Simulation summary

r2SCAN+rVV10 run on vacancy-compensated Ga-doped Pca2₁ Hf₀.₅Zr₀.₅O₂, Ga on 6.25% of cation sites and vacancies on 1.56% of O sites, (111) film, biaxial strain ε = +1%, one quasi-random cation arrangement in a Hf₁₅Zr₁₅Ga₂O₆₃ cell finished: CN_eff(Ga) = 5.0, mean bond length around Ga = 1.973 angstrom, CN_eff(Hf) = 6.6, mean bond length around Hf = 2.132 angstrom, CN_eff(Zr) = 6.5, mean bond length around Zr = 2.140 angstrom